r²SCAN run on Y₂Sc₅InN₈ (space group P4/mmm), neutral N vacancy (next to 2 In, 2 Sc and 2 Y), supercell size: 32 atoms finished: avg. 1NN radial relaxation around the defect (+ outward, − inward) = 0.037 Å, maximum host-atom displacement = 0.125 Å
r²SCAN run on SrRu₂SiP (space group I4mm), neutral Sr vacancy, supercell size: 25 atoms finished: avg. 1NN radial relaxation around the defect (+ outward, − inward) = -0.010 Å, maximum host-atom displacement = 0.037 Å
r²SCAN run on RuIr₅ (space group Cmmm), neutral Ir vacancy (site 1 of 3), supercell size: 36 atoms finished: avg. 1NN radial relaxation around the defect (+ outward, − inward) = -0.031 Å, maximum host-atom displacement = 0.059 Å
r²SCAN run on AuAlS₂ (space group R3̄m), neutral Au vacancy, supercell size: 64 atoms finished: avg. 1NN radial relaxation around the defect (+ outward, − inward) = -0.090 Å, maximum host-atom displacement = 0.107 Å
r²SCAN run on Pb₃Sn₃SSe₅ (space group P3m1), neutral Pb vacancy (site 2 of 3), supercell size: 36 atoms finished: avg. 1NN radial relaxation around the defect (+ outward, − inward) = 0.092 Å
r²SCAN run on Cu₅SnAs (space group P4/mmm), neutral Cu vacancy (11-fold site), supercell size: 28 atoms finished: avg. 1NN radial relaxation around the defect (+ outward, − inward) = -0.011 Å, maximum host-atom displacement = 0.132 Å
r²SCAN run on Ca₄AuAgN₂ (space group Pm), neutral Ca vacancy (site 1 of 4), supercell size: 32 atoms finished: avg. 1NN radial relaxation around the defect (+ outward, − inward) = 0.226 Å, maximum host-atom displacement = 0.396 Å
r²SCAN run on Mg₁₅Si (space group P6̄m2), neutral Mg vacancy (site 3 of 5), supercell size: 48 atoms finished: avg. 1NN radial relaxation around the defect (+ outward, − inward) = -0.028 Å, maximum host-atom displacement = 0.060 Å
r²SCAN run on ordered In₀.₆₂₅Al₀.₃₇₅Sb (space group Pm), neutral In vacancy (site 4 of 5), supercell size: 32 atoms finished: avg. 1NN radial relaxation around the defect (+ outward, − inward) = -0.302 Å, maximum host-atom displacement = 0.362 Å
PBEsol run on Ba2BiNbO6 (space group R3), neutral O vacancy (3-fold site), 30-atom cell finished: avg. 1NN radial relaxation around the defect (+ outward, − inward) = 0.062 Å, maximum host-atom displacement = 1.491 Å
r²SCAN run on Ca₃Sn (space group P6₃/mmc), neutral Sn vacancy, supercell size: 24 atoms finished: avg. 1NN radial relaxation around the defect (+ outward, − inward) = 0.059 Å, maximum host-atom displacement = 0.071 Å
r²SCAN run on ScHf2Zr4Ti (space group P4/mmm), neutral Sc-on-Hf antisite (next to 4 Ti and 8 Zr), 32-atom cell finished: avg. 1NN radial relaxation around the defect (+ outward, − inward) = 0.030 Å, maximum host-atom displacement = 0.059 Å
r²SCAN run on CuSnSbSe₃ (space group P2₁/m), neutral antisite Sb on the Se sublattice (next to 3 Cu), supercell size: 24 atoms finished: avg. 1NN radial relaxation around the defect (+ outward, − inward) = 0.024 Å, maximum host-atom displacement = 0.498 Å
PBEsol run on In₃AsSb₂ (space group Cm), neutral antisite As on the Sb sublattice (next to 5 In and 1 Sb), supercell size: 24 atoms finished: avg. 1NN radial relaxation around the defect (+ outward, − inward) = -0.064 Å, maximum host-atom displacement = 0.243 Å
HSE06 run on InGa₄Al₃N₈ (space group Cm), neutral antisite Al on the Ga sublattice (site 4 of 4), supercell size: 32 atoms finished: avg. 1NN radial relaxation around the defect (+ outward, − inward) = -0.046 Å, maximum host-atom displacement = 0.051 Å
r²SCAN run on ordered Ta₀.₅Nb₀.₅N (space group P6̄2m), neutral Ta vacancy (site 2 of 2), supercell size: 36 atoms finished: avg. 1NN radial relaxation around the defect (+ outward, − inward) = 0.118 Å, maximum host-atom displacement = 0.158 Å
HSE06 run on ordered Ga₀.₇₅Al₀.₂₅N (space group R3m), neutral antisite Al on the Ga sublattice (site 2 of 3), supercell size: 32 atoms finished: avg. 1NN radial relaxation around the defect (+ outward, − inward) = -0.045 Å, maximum host-atom displacement = 0.051 Å
r²SCAN run on K₃Nb₂BiO₉ (space group P3̄m1), neutral Nb vacancy, supercell size: 30 atoms finished: avg. 1NN radial relaxation around the defect (+ outward, − inward) = 0.180 Å, maximum host-atom displacement = 0.370 Å
r²SCAN run on Ti₂Ir₆B (space group Fm3̄m), neutral B vacancy, supercell size: 36 atoms finished: avg. 1NN radial relaxation around the defect (+ outward, − inward) = -0.083 Å, maximum host-atom displacement = 0.083 Å
r²SCAN run on Mg₃Pt₂PdGa₃ (space group P31m), neutral Ga vacancy, supercell size: 27 atoms finished: avg. 1NN radial relaxation around the defect (+ outward, − inward) = 0.231 Å, maximum host-atom displacement = 0.349 Å
PBEsol run on PuRhGa (space group P31m), neutral antisite Rh on the Pu sublattice, supercell size: 27 atoms (remark: not the ground state) finished: avg. 1NN radial relaxation around the defect (+ outward, − inward) = -0.152 Å, maximum host-atom displacement = 0.706 Å
r²SCAN run on MgIrRhAl (space group F-43m), neutral Al-on-Ir antisite, 32-atom cell finished: avg. 1NN radial relaxation around the defect (+ outward, − inward) = 0.096 Å, maximum host-atom displacement = 0.118 Å
r²SCAN run on Hf₅Cu₃ (space group P4/mmm), neutral antisite Cu on the Hf sublattice (8-fold site), supercell size: 32 atoms finished: avg. 1NN radial relaxation around the defect (+ outward, − inward) = -0.138 Å, maximum host-atom displacement = 0.138 Å
r²SCAN run on YSc₄N₅ (space group C2/m), neutral antisite Y on the Sc sublattice (site 2 of 2), supercell size: 30 atoms finished: avg. 1NN radial relaxation around the defect (+ outward, − inward) = 0.063 Å, maximum host-atom displacement = 0.065 Å
rVV10 run on TiBr₂I (space group Ama2), neutral antisite Ti on the I sublattice, supercell size: 32 atoms finished: avg. 1NN radial relaxation around the defect (+ outward, − inward) = 0.208 Å, maximum host-atom displacement = 0.478 Å
r2SCAN+rVV10 run on W₂MoReS₈ (space group Imm2), neutral S vacancy (site 1 of 4), supercell size: 24 atoms finished: avg. 1NN radial relaxation around the defect (+ outward, − inward) = 0.058 Å, maximum host-atom displacement = 0.175 Å
r²SCAN run on AgBiOSe (space group P4/nmm), neutral Se vacancy, supercell size: 32 atoms finished: avg. 1NN radial relaxation around the defect (+ outward, − inward) = -0.393 Å, maximum host-atom displacement = 1.029 Å
r²SCAN run on Y2NiAl8 (space group P4/mmm), neutral Al vacancy (site 3 of 3), 33-atom cell finished: avg. 1NN radial relaxation around the defect (+ outward, − inward) = -0.028 Å, maximum host-atom displacement = 0.419 Å
PBEsol run on Zr₂CoPt₃Si₄ (space group P4̄m2), neutral Zr vacancy, supercell size: 40 atoms finished: avg. 1NN radial relaxation around the defect (+ outward, − inward) = -0.004 Å, maximum host-atom displacement = 0.098 Å
PBEsol run on MoCoGa (space group I4mm), neutral antisite Mo on the Ga sublattice, supercell size: 27 atoms finished: avg. 1NN radial relaxation around the defect (+ outward, − inward) = -0.010 Å, maximum host-atom displacement = 0.084 Å
r²SCAN run on Ge5Si9C2 (space group Pmm2), neutral Si vacancy (site 6 of 6), 32-atom cell finished: avg. 1NN radial relaxation around the defect (+ outward, − inward) = -0.166 Å, maximum host-atom displacement = 0.217 Å
r²SCAN run on Nb₆O (space group C2/m), neutral Nb vacancy (site 1 of 2), supercell size: 28 atoms finished: avg. 1NN radial relaxation around the defect (+ outward, − inward) = -0.062 Å, maximum host-atom displacement = 0.090 Å